Simulation summary

Al₂YbSi₂ (space group No. 164)
functional: r²SCAN
volume-normalized absorption cross section of a small nanosphere in water (400–700 nm): 7.4 μm²/μm³
volume-normalized absorption cross section of a small nanosphere in water (700–1350 nm): 5.9 μm²/μm³

Ba2CuSb2 (space group C2/m)
functional: r2SCAN+rVV10
volume-normalized absorption cross section of a small nanosphere in water (400–700 nm): 13 μm²/μm³
volume-normalized absorption cross section of a small nanosphere in water (700–1350 nm): 2.4 μm²/μm³

ThRhP (space group P63/mmc)
functional: r²SCAN
volume-normalized absorption cross section of a small nanosphere in water (400–700 nm): 9.3 μm²/μm³
volume-normalized absorption cross section of a small nanosphere in water (700–1350 nm): 5.4 μm²/μm³

LaZn2AsN (space group Cmcm)
functional: r²SCAN
volume-normalized absorption cross section of a small nanosphere in water (400–700 nm): 17 μm²/μm³
volume-normalized absorption cross section of a small nanosphere in water (700–1350 nm): 5.9 μm²/μm³

Cu₃MgSr₃ (space group No. 63)
functional: r²SCAN
volume-normalized absorption cross section of a small nanosphere in water (400–700 nm): 40 μm²/μm³
volume-normalized absorption cross section of a small nanosphere in water (700–1350 nm): 4.8 μm²/μm³

AlZn₂Ag₃ (space group No. 65)
functional: r²SCAN
volume-normalized absorption cross section of a small nanosphere in water (400–700 nm): 14 μm²/μm³
volume-normalized absorption cross section of a small nanosphere in water (700–1350 nm): 4.3 μm²/μm³

Zn₃Rh (space group No. 194)
functional: r²SCAN
volume-normalized absorption cross section of a small nanosphere in water (400–700 nm): 25 μm²/μm³
volume-normalized absorption cross section of a small nanosphere in water (700–1350 nm): 5.1 μm²/μm³

TlPd₆Ti (space group No. 123)
functional: r²SCAN
volume-normalized absorption cross section of a small nanosphere in water (400–700 nm): 9.8 μm²/μm³
volume-normalized absorption cross section of a small nanosphere in water (700–1350 nm): 2.9 μm²/μm³